A neutral Sc-on-Cu antisite in ScTiCu4Al2 (P4/mmm) (32-atom cell) was studied in HSEsol, where its density of states within about 0.4 eV of the Fermi energy equals 0.319 states/eV per atom.

Within r²SCAN, Mg₅STe₂Se₂ (Cm) is found to have an atomic volume of 28.1 A^3/atom.

Cs₅F₄Cl (C2/m) was studied in PET-MAD-S 1.6 (machine-learned potential), where its atomic volume equals 29.9 A^3/atom.

Within HSE, a Ca_Sc center in Sc₃IrO₆ (R-3) (on 1 of 12 sublattice sites) (remark: doubtful: it includes the strain energy of another functional's geometry) is found to have a substitutional energy of 2.95 eV.

Within GGA-PBEsol, Zr substituting for Ti in TiAlN (I-4m2) (1 in 10) is found to have a density of states within about 0.4 eV of the Fermi energy of 0.545 states/eV per atom.

Within SCAN+rVV10, Cr₂Fe (Fmmm) is found to have a magnetic moment per atom of 0.68 μB per atom.

Within HSEsol, a film, in (110) orientation, of MnNi₂Al₃ (about 8 Å thick, with gallium in place of the outermost aluminum) is found to have a density of states within about 0.2 eV of the Fermi energy of 0.277 states/eV per atom, a near-E_F spin polarization of 0.04 % and a largest local spin magnetic moment μ_spin of 3.952 Bohr magnetons.

Within HSE, a Srᵢ⁰ center in Sr₄YSe₅ (I4/m) (relative to the pure elements, supercell of 30 atoms) (remark: doubtful: it includes the strain energy of another functional's geometry) is found to have a defect formation energy of 5.05 eV.

A Ga_Al center in FeCu₂Al₄ (I4/mmm) (on 1 of 20 sublattice sites) was studied in HSE, where its substitutional energy equals 0.27 eV.

the Fe₂CoB₂(101) surface (P4/mbm) (3.8 Å slab) was studied in PBEsol+SOC, where its density of states within about 0.2 eV of the Fermi energy equals 0.863 states/eV per atom, its largest local spin magnetic moment μ_spin equals 2.243 Bohr magnetons and its max. abs. orbital moment on a single atom equals 0.060 Bohr magnetons.

Within MACE-MPA-0 (machine-learned potential), Se substituting for Nb in 2H-NbS2 (P63/mmc) (1 in 8) (remark: doubtful: it includes the strain energy of another functional's geometry) is found to have a substitutional energy of 4.32 eV.

Within r2SCAN+SOC, a Liᵢ⁰ center in ordered Ge₂.₅Si₂.₅C (P1) (relative to the pure elements, supercell of 48 atoms) (remark: doubtful: it includes the strain energy of another functional's geometry) is found to have a defect formation energy of -0.74 eV.

A (110) film of EuIn4 (about 9 Å thick, with Tl for the outermost In) was studied in HSE, where its calculated band gap E_g equals 0.00 eV.

Within HSE, a (110) film of Ta2W (about 9 Å thick ({611} on the underlying cubic axes), with Nb for the outermost W) is found to have a density of states within about 0.2 eV of the Fermi energy of 0.731 states/eV per atom.

Within HSEsol, CoPtNi₃ (R3m) is found to have a calculated band gap E_g of 0.00 eV.

the ScGa(100) surface (Cmcm) (4.0 Å slab) was studied in HSE (remark: doubtful: it includes the strain energy of another functional's geometry), where its surface energy equals 1.63 J/m2.